First-principles data

AlN(0001) with a 3:4 ratio of adsorbed F to top-layer Al, surface Al atom (bonded to 3 N; 2.0 Å below the adsorbate-free surface's top heavy atom) beside intact adsorbed acetylacetone (enol), 1.00 nm⁻² coverage; HSE06 ΔSCF on r²SCAN+rVV10 geometries (remark: its lab check passed, but had no case like this; the slab has an unscreened polarization field; the slab's own field lowers the top's lines by roughly 0.55 eV against the substrate's; its calibration, in a metal, may not carry over; a bond of the surface opens); Al 2p3/2 core ionization energy (relative to the vacuum level of the surface with no adsorbate, calibrated using one experimental peak): 80.81 eV